DFT results

Mo(PhMe)2 adsorbed on Mo(110) precovered with 1.1 PhMe per nm², lateral cell area: 1.75 nm²
functional: RPBE//rev-vdW-DF2
remark: the same calculation in rev-vdW-DF2 missed its lab check on clean surfaces
adsorption energy (negative values indicate binding): 0.48 eV
change in adsorption energy relative to the clean surface (positive = weaker binding): 0.44 eV

NH-precovered Ru(0001) (7.5 NH per nm²) with adsorbed Ru(CH2CHCHCH2)(CO)3, lateral cell area: 1.59 nm²
functional: rev-vdW-DF2
remark: this method missed its lab check on clean surfaces; a ligand is bound by another atom than usual; the layer has a lower arrangement that the search missed
adsorption energy (negative values indicate binding): -2.82 eV